WCr2 (space group P63/mmc)
functional: r2SCAN+rVV10
density of states within about 0.4 eV of the Fermi level: 1.211 states/eV per atom

DyCuSb2 (space group P4/nmm)
functional: SevenNet-l3i5 (machine-learned potential)
elastic constant C44: 24.62 GPa
Poisson's ratio (Hill average): 0.351
longitudinal speed of sound in a polycrystal: 3.482 km/s
transverse speed of sound in a polycrystal: 1.669 km/s
elastic Debye temperature: 196.8 K

ZrGe3 (space group Cmcm), (001) surface, 7.6 Å film
functional: HSE06
theoretical band gap: 0.00 eV

Sr5N2S2 (space group C2/m), (010) facet, 7.3 Å thick
functional: HISS
ionization potential: 3.53 eV

LaYBi2 (space group R-3m), neutral Y-on-La antisite, 28-atom cell
functional: PBEsol
density of states within about 0.4 eV of the Fermi level: 0.188 states/eV per atom

LiCaBi (space group Pnma), (100) facet, 3.8 Å thick
functional: r²SCAN
electron affinity: 1.78 eV

AuAl (space group P-31m), Tl substituting for Al, 1 in 18
functional: rev-vdW-DF2
remark: doubtful: it includes the strain energy of another functional's geometry
substitution energy: 1.68 eV

Ge7Si (space group P21/m), neutral Si vacancy (V_Si), Ge-rich environment, 64 atoms per supercell
functional: HSE06
remark: doubtful: it includes the strain energy of another functional's geometry
formation energy: 3.24 eV